## the gas-phase reaction WCl2(NMe2)4 → WCl(NMe2)4 + Cl
a collision-limit estimate on r2SCAN-D4//PBE0-D3(BJ) results
remark: not checked against measurements; the functionals disagree widely
log10 k<sub>∞</sub> (s⁻¹), upper bound, 200 °C: -18.5
log10 k<sub>∞</sub> (s⁻¹), upper bound, 300 °C: -12.3
log10 k<sub>∞</sub> (s⁻¹), upper bound, 400 °C: -7.9

## gas-phase reaction ZrF(OMe)3 → ZrF(OMe)2 + OMe
a collision-limit estimate on PBE0-D3(BJ) results
remark: not checked against measurements
log10 k<sub>∞</sub> (s⁻¹), upper bound, 200 °C: -30.1
log10 k<sub>∞</sub> (s⁻¹), upper bound, 300 °C: -21.3
log10 k<sub>∞</sub> (s⁻¹), upper bound, 400 °C: -15.1

## gas-phase reaction ZrCl4(py) → ZrCl4 + pyridine, py: pyridine
a collision-limit estimate on CCSD(T)//PBE0-D3(BJ) results
remark: not checked against measurements
log10 k<sub>∞</sub> (s⁻¹), upper bound, 200 °C: 7.0
log10 k<sub>∞</sub> (s⁻¹), upper bound, 300 °C: 8.9
log10 k<sub>∞</sub> (s⁻¹), upper bound, 400 °C: 10.2

## gas-phase reaction S(NMe2) → S + NMe2
a collision-limit estimate on CCSD(T)//PBE0-D3(BJ) results
remark: not checked against measurements
log10 k<sub>∞</sub> (s⁻¹), upper bound, 200 °C: -16.6
log10 k<sub>∞</sub> (s⁻¹), upper bound, 300 °C: -10.8
log10 k<sub>∞</sub> (s⁻¹), upper bound, 400 °C: -6.6

## gas-phase reaction Ti(NMe2)3(acac) → Ti(NMe2)2(acac) + NMe2, acac: acetylacetonato
a collision-limit estimate on r2SCAN-D4//PBE0-D3(BJ) results
remark: not checked against measurements
log10 k<sub>∞</sub> (s⁻¹), upper bound, 200 °C: -3.9
log10 k<sub>∞</sub> (s⁻¹), upper bound, 300 °C: 0.3
log10 k<sub>∞</sub> (s⁻¹), upper bound, 400 °C: 3.2

## the gas-phase reaction TaMe4 → TaMe3 + Me
a collision-limit estimate on r2SCAN-D4//PBE0-D3(BJ) results
remark: not checked against measurements; a ground state's spin is unsure
log10 k<sub>∞</sub> (s⁻¹), upper bound, 200 °C: -13.3
log10 k<sub>∞</sub> (s⁻¹), upper bound, 300 °C: -7.8
log10 k<sub>∞</sub> (s⁻¹), upper bound, 400 °C: -4.0

## gas-phase reaction GaBr3(AsH3) → GaBr3 + AsH3
a collision-limit estimate on r2SCAN-D4//PBE0-D3(BJ) results
remark: not checked against measurements; at the collision or kT/h limit
log10 k<sub>∞</sub> (s⁻¹), upper bound, 400 °C: 13.1

## gas-phase reaction Rh(CO)3(NO) → Rh(CO)2(NO) + CO
a collision-limit estimate on PBE0-D3(BJ) results
remark: not checked against measurements
log10 k<sub>∞</sub> (s⁻¹), upper bound, 200 °C: 7.4
log10 k<sub>∞</sub> (s⁻¹), upper bound, 300 °C: 9.3
log10 k<sub>∞</sub> (s⁻¹), upper bound, 400 °C: 10.7

## the gas-phase reaction Ir(Me-amd)(CO)2 → Ir(Me-amd)(CO) + CO, Me-amd: N,N'-dimethylacetamidinato
a collision-limit estimate on PBE0-D3(BJ) results
remark: not checked against measurements
log10 k<sub>∞</sub> (s⁻¹), upper bound, 200 °C: -13.9
log10 k<sub>∞</sub> (s⁻¹), upper bound, 300 °C: -8.2
log10 k<sub>∞</sub> (s⁻¹), upper bound, 400 °C: -4.3

## gas-phase reaction AlEtCl2 → AlCl2 + Et
a collision-limit estimate on ωB97M-V//PBE0-D3(BJ) results
remark: not checked against measurements
log10 k<sub>∞</sub> (s⁻¹), upper bound, 200 °C: -17.6
log10 k<sub>∞</sub> (s⁻¹), upper bound, 300 °C: -11.2
log10 k<sub>∞</sub> (s⁻¹), upper bound, 400 °C: -6.7

## gas-phase reaction ReF5 → ReF4 + F
a collision-limit estimate on ωB97M-V//PBE0-D3(BJ) results
remark: not checked against measurements
log10 k<sub>∞</sub> (s⁻¹), upper bound, 200 °C: -25.2
log10 k<sub>∞</sub> (s⁻¹), upper bound, 300 °C: -17.9
log10 k<sub>∞</sub> (s⁻¹), upper bound, 400 °C: -12.8

## gas-phase reaction [ZnMe(NEt2)]2 → 2 ZnMe(NEt2)
a collision-limit estimate on ωB97M-V//PBE0-D3(BJ) results
remark: not checked against measurements
log10 k<sub>∞</sub> (s⁻¹), upper bound, 200 °C: 6.5
log10 k<sub>∞</sub> (s⁻¹), upper bound, 300 °C: 8.8
log10 k<sub>∞</sub> (s⁻¹), upper bound, 400 °C: 10.4

## gas-phase reaction NFCl2 → NFCl + Cl
a collision-limit estimate on CCSD(T)//PBE0-D3(BJ) results
remark: not checked against measurements
log10 k<sub>∞</sub> (s⁻¹), upper bound, 200 °C: 0.9
log10 k<sub>∞</sub> (s⁻¹), upper bound, 300 °C: 3.7
log10 k<sub>∞</sub> (s⁻¹), upper bound, 400 °C: 5.6

## gas-phase reaction NbI4 → NbI3 + I
a collision-limit estimate on PBE0-D3(BJ) results
remark: not checked against measurements
log10 k<sub>∞</sub> (s⁻¹), upper bound, 200 °C: -12.6
log10 k<sub>∞</sub> (s⁻¹), upper bound, 300 °C: -7.3
log10 k<sub>∞</sub> (s⁻¹), upper bound, 400 °C: -3.6

## the gas-phase reaction Zr(CH2Ph)Cl3 → ZrCl3 + CH2Ph
a collision-limit estimate on CCSD(T)//PBE0-D3(BJ) results
remark: not checked against measurements
log10 k<sub>∞</sub> (s⁻¹), upper bound, 200 °C: -10.4
log10 k<sub>∞</sub> (s⁻¹), upper bound, 300 °C: -5.2
log10 k<sub>∞</sub> (s⁻¹), upper bound, 400 °C: -1.6

## gas-phase reaction Mg(allyl)2 → Mg(allyl) + allyl
a collision-limit estimate on CCSD(T)//PBE0-D3(BJ) results
remark: not checked against measurements; the program warned about an electronic state
log10 k<sub>∞</sub> (s⁻¹), upper bound, 200 °C: -5.0
log10 k<sub>∞</sub> (s⁻¹), upper bound, 300 °C: -0.8
log10 k<sub>∞</sub> (s⁻¹), upper bound, 400 °C: 2.1

## gas-phase reaction Rh(thd)(CO)2 → Rh(thd)(CO) + CO, thd: 2,2,6,6-tetramethyl-3,5-heptanedionato
a collision-limit estimate on CCSD(T)//PBE0-D3(BJ) results
remark: not checked against measurements
log10 k<sub>∞</sub> (s⁻¹), upper bound, 200 °C: -5.7
log10 k<sub>∞</sub> (s⁻¹), upper bound, 300 °C: -1.4
log10 k<sub>∞</sub> (s⁻¹), upper bound, 400 °C: 1.5

## gas-phase reaction Ga(vinyl)3 → Ga(vinyl)2 + vinyl
a collision-limit estimate on ωB97M-V//PBE0-D3(BJ) results
remark: not checked against measurements
log10 k<sub>∞</sub> (s⁻¹), upper bound, 200 °C: -20.1
log10 k<sub>∞</sub> (s⁻¹), upper bound, 300 °C: -13.2
log10 k<sub>∞</sub> (s⁻¹), upper bound, 400 °C: -8.3

## gas-phase reaction Cu(mmp) → Cu + mmp, mmp: 1-methoxy-2-methyl-2-propoxo
a collision-limit estimate on PBE0-D3(BJ) results
remark: not checked against measurements
log10 k<sub>∞</sub> (s⁻¹), upper bound, 200 °C: -10.8
log10 k<sub>∞</sub> (s⁻¹), upper bound, 300 °C: -6.0
log10 k<sub>∞</sub> (s⁻¹), upper bound, 400 °C: -2.6

## gas-phase reaction CoBr3 → CoBr2 + Br
a collision-limit estimate on CCSD(T)//PBE0-D3(BJ) results
remark: not checked against measurements; a large T1 diagnostic
log10 k<sub>∞</sub> (s⁻¹), upper bound, 200 °C: 0.3
log10 k<sub>∞</sub> (s⁻¹), upper bound, 300 °C: 3.0
log10 k<sub>∞</sub> (s⁻¹), upper bound, 400 °C: 4.9

## the gas-phase reaction Ni(CO)3(NMe3) → Ni(CO)3 + NMe3
a collision-limit estimate on PBE0-D3(BJ) results
remark: not checked against measurements
log10 k<sub>∞</sub> (s⁻¹), upper bound, 200 °C: 11.2
log10 k<sub>∞</sub> (s⁻¹), upper bound, 300 °C: 12.5

## gas-phase reaction Hf(tBu)(NMe2)3 → Hf(NMe2)3 + tBu
a collision-limit estimate on ωB97M(2)//PBE0-D3(BJ) results
remark: not checked against measurements
log10 k<sub>∞</sub> (s⁻¹), upper bound, 200 °C: -11.6
log10 k<sub>∞</sub> (s⁻¹), upper bound, 300 °C: -6.0
log10 k<sub>∞</sub> (s⁻¹), upper bound, 400 °C: -2.1

## the gas-phase reaction Li(dmamp) → Li + dmamp, dmamp: 1-dimethylamino-2-methyl-2-propoxo
a collision-limit estimate on PBE0-D3(BJ) results
remark: not checked against measurements
log10 k<sub>∞</sub> (s⁻¹), upper bound, 200 °C: -24.6
log10 k<sub>∞</sub> (s⁻¹), upper bound, 300 °C: -17.3
log10 k<sub>∞</sub> (s⁻¹), upper bound, 400 °C: -12.2

## the gas-phase reaction GaMe2(OiPr) → GaMe2 + OiPr
a collision-limit estimate on ωB97M(2)//PBE0-D3(BJ) results
remark: not checked against measurements
log10 k<sub>∞</sub> (s⁻¹), upper bound, 200 °C: -26.4
log10 k<sub>∞</sub> (s⁻¹), upper bound, 300 °C: -18.4
log10 k<sub>∞</sub> (s⁻¹), upper bound, 400 °C: -12.8